Calculated properties

optB88-vdW predicts that Li2GeSSe2 in Imm2 has an orientationally averaged effective hole mass (harmonic average) of 0.804 m₀.

r²SCAN+D3(BJ) predicts that BTe in Fmm2 (remark: without LO-TO splitting) has a highest phonon wavenumber at q = 0 (without LO–TO splitting) of 947 cm^-1.

r²SCAN+D3(BJ)-ATM predicts that Cs2NaGaBr6 in Fm-3m (on the lattice of Cs2NaInBr6) has a computed energy band gap of 1.99 eV.

MACE-MPA-0 (machine-learned potential) gives Ni<sub>4</sub>AgSb in C2/m, no. 12 an average volume per atom of 13.4 Å^3/atom.

r²SCAN+D3(BJ) gives TiMoS<sub>4</sub> in R3m, no. 160 (-1.6% uniaxial strain along [1-100]) an average volume per atom of 18.2 Å^3/atom.

DFT-r2SCAN gives CaNiGa6 in P4/mmm an average DOS within approximately ±0.2 eV of the Fermi level of 0.264 states/eV per atom.

PET-OMAD-S (machine-learned potential) gives Sc<sub>6</sub>Sb<sub>2</sub>PS<sub>3</sub> in C2/m, no. 12 (on the lattice of Sc6As2PS3) a wavenumber of the lowest-lying optical phonon at the Brillouin zone centre (negative if imaginary) of 79.05 cm^-1.

DFT-HSE06 predicts that Co3N in P6322 (-0.75% biaxial strain in the (11-20) plane) has a magnetic moment per atom of 1.00 Bohr magnetons per atom.

DFT-r2SCAN gives Zr<sub>5</sub>Si in R32, no. 155 a D<sub>calc</sub> of 6.258 g/cm^3, a mean nearest-neighbour distance of 2.988 Å, a lattice constant a of 5.569 Å, a unit-cell parameter c of 14.35 Å and an average first-shell bond length around the Zr site of 3.085 Å.

DFT (LDA) gives SnPbGe2Si8 in P1 (remark: doubtful: the gap is so narrow that the bands may be crossed or inverted) a computed energy band gap of 0.14 eV.

DFT-r2SCAN gives Cu<sub>5</sub>Au in C2/m, no. 12 (on the lattice of Cu5In) (remark: without LO-TO splitting) a highest phonon wavenumber at q = 0 (without LO–TO splitting) of 212 cm^-1.

DFT-r2SCAN gives Pt<sub>2</sub>PdSi in Fmmm, no. 69 (on the lattice of Pt2PdAl) a computed energy band gap of 0.00 eV.